| Crystal | Space group | Functional | Average Ga-site bond length (12 nearest neighbors) [Å] |
|---|---|---|---|
| Ga7Sn3 | C2/m, no. 12 | PBEsol | 3.097 |